Lu3Ru2Al (space group P4/mmm, no. 123) (under biaxial strain of -1.2% in the (001) plane) was studied in PET-OMAD-S (machine-learned potential), where its energy relative to the unstrained cell equals 2.992 meV/atom and its mean in-plane stress, positive in tension equals -2.081 GPa.